DFT results

copper tin phosphide (CuSn2P2) [R-3m] / rev-vdW-DF2 / theoretical density 5.73 g cm⁻³ / ΔE vs. competing phases 146 meV atom⁻¹ / Fermi-level density of states 0.33 per eV per atom
lithium aluminum hydride (Li3AlH6) [R-3] / DFT-r2SCAN / theoretical density 1.03 g cm⁻³ / ΔE vs. competing phases -16 meV atom⁻¹ / atomization energy per atom 2.57 eV per atom [measured: density = 1.02 g/cm³]
lutetium selenide (Lu2Se3) [Pnma] / r2SCAN+rVV10 / theoretical density 8.49 g cm⁻³ / ΔE vs. competing phases 59 meV atom⁻¹ / atomization energy per atom 5.49 eV per atom
lutetium nickel boride (LuNiB4) [Pbam] / DFT-r2SCAN / theoretical density 8.34 g cm⁻³ / atomization energy per atom 6.22 eV per atom / Fermi-level density of states 0.29 per eV per atom